DFT results

* gas-phase dissociative ionization e⁻ + SiMe2(OH)2 → SiMe2(OH)⁺ + OH + 2 e⁻: r2SCAN-D4//ωB97X-D3(BJ) (remark: not checked against measurements) thermochemical reaction threshold ΔE(0 K) 11.76 eV
* gas-phase dissociative ionization e⁻ + WOCl4(PMe3) → WOCl3(PMe3)⁺ + Cl + 2 e⁻: r2SCAN-D4//ωB97X-D3(BJ) (remark: not checked against measurements) thermochemical reaction threshold ΔE(0 K) 9.55 eV
* reaction PtO(OH)(g) + e⁻ → Pt(OH)⁻(g) + O(g): ωB97M-V//ωB97X-D3(BJ) (remark: not checked against measurements) thermochemical reaction threshold ΔE(0 K) 2.41 eV
* polar dissociation of an isolated SiH(NH$_{2}$) molecule to Si(NH$_{2}$)⁺ and H⁻ by electron impact: B2GP-PLYP-D3(BJ)//ωB97X-D3(BJ) (remark: not checked against measurements) thermochemical reaction threshold ΔE(0 K) 9.39 eV
* gas-phase ion-pair formation e⁻ + (SiMe2OMe)2O → CH3OSi(CH3)OSi(CH3)2OCH3⁺ (rearranged) + CH3⁻ + e⁻, parent molecule: 1,3-dimethoxytetramethyldisiloxane: B2GP-PLYP-D3(BJ)//ωB97X-D3(BJ) (remark: not checked against measurements) thermochemical reaction threshold ΔE(0 K) 8.75 eV
* polar dissociation of an isolated RuOF$_{3}$ molecule to RuOF$_{2}$⁺ and F⁻ by electron impact: CCSD(T)//ωB97X-D3(BJ) (remark: not checked against measurements; some of this molecule's thresholds have a large triples correction; a ground state's spin is unsure) thermochemical reaction threshold ΔE(0 K) 10.33 eV
* the gas-phase dissociative ionization e⁻ + SnMeCl2 → SnCl2 + CH3⁺ + 2 e⁻: CCSD(T)//ωB97X-D3(BJ) (remark: not checked against measurements) thermochemical reaction threshold ΔE(0 K) 10.73 eV
* gas-phase ion-pair formation e⁻ + ZrCl2(OMe) → ZrCl(OMe)⁺ + Cl⁻ + e⁻: ωB97M-V//ωB97X-D3(BJ) (remark: not checked against measurements) thermochemical reaction threshold ΔE(0 K) 8.23 eV
* gas-phase DEA channel TaCl$_{2}$(NH$_{2}$) + e⁻ → TaCl$_{2}$ + NH$_{2}$⁻: ωB97M-V//ωB97X-D3(BJ) (remark: not checked against measurements; a ground state's spin is unsure; spin-contaminated) thermochemical reaction threshold ΔE(0 K) 3.90 eV
* the gas-phase dissociative ionization e⁻ + RuCp(dmpd) → Ru(dmpd)⁺ + Cp + 2 e⁻, dmpd: 2,4-dimethylpentadienyl: B2GP-PLYP-D3(BJ)//ωB97X-D3(BJ) (remark: not checked against measurements) thermochemical reaction threshold ΔE(0 K) 11.19 eV
* WF$_{3}$ + H⁺ + 2e⁻ channel in the electron ionization of gas-phase WHF$_{3}$: r2SCAN-D4//ωB97X-D3(BJ) (remark: not checked against measurements; a ground state's spin is unsure) thermochemical reaction threshold ΔE(0 K) 16.46 eV
* the gas-phase dissociative electron attachment e⁻ + SiEt3Cl → SiEt2Cl⁻ + C2H5: ωB97M-V//ωB97X-D3(BJ) (remark: not checked against measurements) thermochemical reaction threshold ΔE(0 K) 2.18 eV